WNbTa2S8 in P2/m, monoclinic by PBE → ΔEf -0.75 eV per atom
Pt3Ir3Ti2B2 in P4mm, tetragonal, pressurized to 3 GPa by PBE → volume change -1.663 %
TlCo3N in Pm-3m, cubic, spin-paired calculation by PBE → ΔE vs. the FM-initialized calculation 68.69 meV per Co atom
Al3TiO6 in R3, rhombohedral by MACE-MPA-0 (machine-learned potential) → bulk elastic modulus 215 GPa
NbMoTe4 in Pmma, at 2 GPa by LDA (remark: doubtful) → density of states within about 0.4 eV of the Fermi energy 0.529 states/eV per atom
cobalt dinitride in P-3m1, trigonal by vdW-DF-cx → mean atomic volume 8.3 Å³ per atom
ordered CuGa0.5Al0.5O2 in P-3m1, trigonal by PBEsol (remark: doubtful) → hole conductivity effective mass (directional harmonic mean) 3.988 mₑ
Cd6S2Se3Te in P3m1, trigonal by MACE-MPA-0 (machine-learned potential) → ΔEf -0.59 eV per atom
TiPtNi2Si4 in Pm, +1.5% uniaxial strain along [001] by LDA → density of states within about 0.2 eV of the Fermi energy 0.497 states/eV per atom
WZrC2 in Pmm2, orthorhombic, -2% uniaxial deformation along [001] by PBE → density of states within about 0.2 eV of the Fermi energy 0.748 states/eV per atom, Fermi velocity averaged over the Fermi surface 2.955 10⁵ m/s, strain-induced change in total energy 5.769 meV per atom, longitudinal stress in uniaxial tension (+) or compression (−) -7.764 GPa
Ga3As2Sb in P3m1, trigonal, biaxial ε∥ = -2%, (0001) plane by PBE → strain-induced change in total energy 8.728 meV per atom, mean biaxial stress (tension positive) -2.702 GPa
stranskiite (Zn2CuAs2O8), biaxial ε∥ = +0.75%, (010) plane by MACE-MPA-0 (machine-learned potential) → strain-induced change in total energy 0.469 meV per atom, mean biaxial stress (tension positive) 0.781 GPa
HfTiCN in P4/mmm, tetragonal, biaxial ε∥ = +1.5%, (001) plane by r²SCAN → density of states within about 0.2 eV of the Fermi energy 0.284 states/eV per atom, Fermi velocity averaged over the Fermi surface 6.943 10⁵ m/s
Ti8CN7 in Cmmm, orthorhombic, biaxial ε∥ = +2%, (001) plane by PBE → density of states within about 0.4 eV of the Fermi energy 0.422 states/eV per atom, strain-induced change in total energy 14.13 meV per atom, mean biaxial stress (tension positive) 11.35 GPa
phosphorus(III) iodide, two-dimensional structure by HSE06 → calculated lowest direct bandgap 2.729 eV
cubic germanium monotelluride in Fm-3m, cubic by PBEsol → theoretical density 6.493 g/cm^3, mean nearest-neighbour (NN) spacing 2.947 Å, cell parameter a 5.895 Å, shortest interatomic distance involving Ge 2.947 Å [expt.: density 6.16 g/cm³ (cubic, 298 K), a = 6.009 Å (NaCl type, high-temperature cubic phase, above about 720 K)]